Calculations on Mo12Sn3Pb in Fm-3 with DFT (r2SCAN) yield a density of 10.65 g cm⁻³, a mean nearest-neighbour distance of 2.617 Å, a lattice parameter a of 10.23 Å, a mean Sn–neighbor distance (12 nearest neighbors) of 2.851 Å and a mean Pb–neighbor distance (12 nearest neighbors) of 2.882 Å.
Calculations on neutral S on the Hf site (S(Hf)) in a sheet of Hf2TiS6 (36-atom supercell) with DFT (LDA) (remark: doubtful) yield an ionization potential of 6.46 eV.